Within r²SCAN, substitutional Li on the Zr site in amorphous ZrB₂ (averaged over sites) (remark: a learned potential made the glass) is found to have a Li Bader charge of 0.86 e, a VB(Li) of 3.3 Å^3, a local moment on the Li atom of 0 μB and a dNN of Li of 2.33 angstrom.